DFT results

PtAu in R3̄m by PET-OMAD-S (machine-learned potential) → lowest Γ-point phonon frequency excluding acoustic modes (imaginary reported as negative) 69.16 cm-1
MgSnP₂O₈ in C2/m, -1.5% biaxial strain parallel to (100), zero out-of-plane strain by r²SCAN → lowest Γ-point phonon frequency excluding acoustic modes (imaginary reported as negative) 160.7 cm-1, average ε_∞ 2.899, static refractive index n(0) averaged over directions 1.703
Mg₂Cd₂HgSeTe₄ in Cm, (010)-plane biaxial strain: -1% by GGA-PBEsol → lowest Γ-point phonon frequency excluding acoustic modes (imaginary reported as negative) 21.62 cm-1
Cd₆SeS₃Te₂ in C2, shear strain of +3.6% between the [100] and [010] directions by GGA-PBEsol → lowest Γ-point phonon frequency excluding acoustic modes (imaginary reported as negative) 35.56 cm-1
Ta₂CrIr in P4/mmm, (001)-plane biaxial strain: -3.6% by r²SCAN → lowest Γ-point phonon frequency excluding acoustic modes (imaginary reported as negative) 109.1 cm-1
TiLi₂ in P6/mmm by HSE → lowest Γ-point phonon frequency excluding acoustic modes (imaginary reported as negative) 108.8 cm-1
BeCd₃O₄ in I4̄2m by r²SCAN → lowest Γ-point phonon frequency excluding acoustic modes (imaginary reported as negative) 83.27 cm-1
LuGa₂Ge₂ in I4/mmm by GGA-PBEsol → lowest Γ-point phonon frequency excluding acoustic modes (imaginary reported as negative) -37.33 cm-1
YbNi₄Cd in F4̄3m by SevenNet-0 (machine-learned potential) → lowest Γ-point phonon frequency excluding acoustic modes (imaginary reported as negative) 92.60 cm-1
Li₂HgBr₄ in I4̄2m, external pressure of 0.5 GPa by GGA-PBEsol → lowest Γ-point phonon frequency excluding acoustic modes (imaginary reported as negative) 42.51 cm-1, average ε_∞ 3.771, static refractive index n(0) averaged over directions 1.942, birefringence Δn (n_e − n_o) -0.013
In₃AlNP₃ in Cm, shear strain of +5.4% between the [001] and [010] directions by GFN1-xTB (tight binding) → lowest Γ-point phonon frequency excluding acoustic modes (imaginary reported as negative) 42.51 cm-1
β-HgS in F-43m, +1% uniaxial strain along [001] by PBEsol+D3 (remark: doubtful: the differences between the cells may be largely numerical noise or rounding) → lowest Γ-point phonon frequency excluding acoustic modes (imaginary reported as negative) 213.4 cm-1